Computed values

When Sr3SF3 in R-3 is calculated with r²SCAN, the vibrational Helmholtz energy A_vib at 50 K is 33 meV/atom, the vibrational Helmholtz energy A_vib at 100 K is 30 meV/atom, the vibrational Helmholtz energy A_vib at 200 K is 13 meV/atom, the vibrational Helmholtz energy A_vib at 298 K is -15 meV/atom, the vibrational Helmholtz energy A_vib at 600 K is -142 meV/atom and the vibrational Helmholtz energy A_vib at 1000 K is -371 meV/atom.
When CsLiCl2 in C2/c is calculated with r2SCAN+rVV10, the vibrational Helmholtz energy A_vib at 50 K is 30 meV/atom, the vibrational Helmholtz energy A_vib at 100 K is 23 meV/atom, the vibrational Helmholtz energy A_vib at 200 K is -2 meV/atom, the vibrational Helmholtz energy A_vib at 298 K is -37 meV/atom, the vibrational Helmholtz energy A_vib at 600 K is -189 meV/atom and the vibrational Helmholtz energy A_vib at 1000 K is -448 meV/atom.
We ran r²SCAN on TmTl3 in Pm-3m and found that its vibrational Helmholtz energy A_vib at 50 K is 9 meV/atom, its vibrational Helmholtz energy A_vib at 100 K is -3 meV/atom, its vibrational Helmholtz energy A_vib at 200 K is -43 meV/atom, its vibrational Helmholtz energy A_vib at 298 K is -95 meV/atom, its vibrational Helmholtz energy A_vib at 600 K is -299 meV/atom and its vibrational Helmholtz energy A_vib at 1000 K is -631 meV/atom.
We ran r²SCAN on NaGaO2 in Pna2_1 and found that its vibrational Helmholtz energy A_vib at 50 K is 63 meV/atom, its vibrational Helmholtz energy A_vib at 100 K is 61 meV/atom, its vibrational Helmholtz energy A_vib at 200 K is 51 meV/atom, its vibrational Helmholtz energy A_vib at 298 K is 34 meV/atom, its vibrational Helmholtz energy A_vib at 600 K is -57 meV/atom and its vibrational Helmholtz energy A_vib at 1000 K is -233 meV/atom.
We ran r²SCAN on Sr2CdUO6 in P21/c and found that its vibrational Helmholtz energy A_vib at 50 K is 50 meV/atom, its vibrational Helmholtz energy A_vib at 100 K is 47 meV/atom, its vibrational Helmholtz energy A_vib at 200 K is 33 meV/atom, its vibrational Helmholtz energy A_vib at 298 K is 11 meV/atom, its vibrational Helmholtz energy A_vib at 600 K is -98 meV/atom and its vibrational Helmholtz energy A_vib at 1000 K is -300 meV/atom.
When Ni2Sc2O7 in Fd-3m is calculated with r2SCAN+U, the vibrational Helmholtz energy A_vib at 50 K is 79 meV/atom, the vibrational Helmholtz energy A_vib at 100 K is 78 meV/atom, the vibrational Helmholtz energy A_vib at 200 K is 73 meV/atom, the vibrational Helmholtz energy A_vib at 298 K is 61 meV/atom, the vibrational Helmholtz energy A_vib at 600 K is -8 meV/atom and the vibrational Helmholtz energy A_vib at 1000 K is -153 meV/atom.
We ran r²SCAN on Ni4B3 in Pnma and found that its vibrational Helmholtz energy A_vib at 50 K is 66 meV/atom, its vibrational Helmholtz energy A_vib at 100 K is 65 meV/atom, its vibrational Helmholtz energy A_vib at 200 K is 56 meV/atom, its vibrational Helmholtz energy A_vib at 298 K is 41 meV/atom, its vibrational Helmholtz energy A_vib at 600 K is -43 meV/atom and its vibrational Helmholtz energy A_vib at 1000 K is -210 meV/atom.
When B2 RuGa in Pm-3m is calculated with r²SCAN, the vibrational Helmholtz energy A_vib at 50 K is 31 meV/atom, the vibrational Helmholtz energy A_vib at 100 K is 28 meV/atom, the vibrational Helmholtz energy A_vib at 200 K is 10 meV/atom, the vibrational Helmholtz energy A_vib at 298 K is -19 meV/atom, the vibrational Helmholtz energy A_vib at 600 K is -151 meV/atom and the vibrational Helmholtz energy A_vib at 1000 K is -384 meV/atom.
When Ho(OH)3 in P63/m is calculated with r²SCAN, the vibrational Helmholtz energy A_vib at 50 K is 165 meV/atom, the vibrational Helmholtz energy A_vib at 100 K is 164 meV/atom, the vibrational Helmholtz energy A_vib at 200 K is 157 meV/atom, the vibrational Helmholtz energy A_vib at 298 K is 144 meV/atom, the vibrational Helmholtz energy A_vib at 600 K is 76 meV/atom and the vibrational Helmholtz energy A_vib at 1000 K is -60 meV/atom.
When AuTa2F12 in P-1 is calculated with r2SCAN+rVV10, the vibrational Helmholtz energy A_vib at 50 K is 52 meV/atom, the vibrational Helmholtz energy A_vib at 100 K is 48 meV/atom, the vibrational Helmholtz energy A_vib at 200 K is 32 meV/atom, the vibrational Helmholtz energy A_vib at 298 K is 6 meV/atom, the vibrational Helmholtz energy A_vib at 600 K is -109 meV/atom and the vibrational Helmholtz energy A_vib at 1000 K is -319 meV/atom.
We ran r²SCAN on YScOSe2 in P4/nmm and found that its vibrational Helmholtz energy A_vib at 50 K is 39 meV/atom, its vibrational Helmholtz energy A_vib at 100 K is 36 meV/atom, its vibrational Helmholtz energy A_vib at 200 K is 19 meV/atom, its vibrational Helmholtz energy A_vib at 298 K is -8 meV/atom, its vibrational Helmholtz energy A_vib at 600 K is -133 meV/atom and its vibrational Helmholtz energy A_vib at 1000 K is -355 meV/atom.
We ran r2SCAN+U on Mn(HSO4)2 in P2_1/c and found that its vibrational Helmholtz energy A_vib at 50 K is 126 meV/atom, its vibrational Helmholtz energy A_vib at 100 K is 124 meV/atom, its vibrational Helmholtz energy A_vib at 200 K is 115 meV/atom, its vibrational Helmholtz energy A_vib at 298 K is 100 meV/atom, its vibrational Helmholtz energy A_vib at 600 K is 27 meV/atom and its vibrational Helmholtz energy A_vib at 1000 K is -117 meV/atom.
We ran r2SCAN+rVV10 on Bi2GeTe4 in R-3m and found that its vibrational Helmholtz energy A_vib at 50 K is 14 meV/atom, its vibrational Helmholtz energy A_vib at 100 K is 5 meV/atom, its vibrational Helmholtz energy A_vib at 200 K is -29 meV/atom, its vibrational Helmholtz energy A_vib at 298 K is -75 meV/atom, its vibrational Helmholtz energy A_vib at 600 K is -260 meV/atom and its vibrational Helmholtz energy A_vib at 1000 K is -566 meV/atom.
When C3H4N4 in P-1 is calculated with r2SCAN+rVV10, the vibrational Helmholtz energy A_vib at 50 K is 205 meV/atom, the vibrational Helmholtz energy A_vib at 100 K is 204 meV/atom, the vibrational Helmholtz energy A_vib at 200 K is 198 meV/atom, the vibrational Helmholtz energy A_vib at 298 K is 189 meV/atom, the vibrational Helmholtz energy A_vib at 600 K is 143 meV/atom and the vibrational Helmholtz energy A_vib at 1000 K is 45 meV/atom.
When MnGaSe3 in Pnma is calculated with r²SCAN, the vibrational Helmholtz energy A_vib at 50 K is 27 meV/atom, the vibrational Helmholtz energy A_vib at 100 K is 21 meV/atom, the vibrational Helmholtz energy A_vib at 200 K is -2 meV/atom, the vibrational Helmholtz energy A_vib at 298 K is -35 meV/atom, the vibrational Helmholtz energy A_vib at 600 K is -183 meV/atom and the vibrational Helmholtz energy A_vib at 1000 K is -438 meV/atom.
We ran r²SCAN on CaCu2S2 in P-3m1 and found that its vibrational Helmholtz energy A_vib at 50 K is 32 meV/atom, its vibrational Helmholtz energy A_vib at 100 K is 28 meV/atom, its vibrational Helmholtz energy A_vib at 200 K is 9 meV/atom, its vibrational Helmholtz energy A_vib at 298 K is -21 meV/atom, its vibrational Helmholtz energy A_vib at 600 K is -154 meV/atom and its vibrational Helmholtz energy A_vib at 1000 K is -391 meV/atom.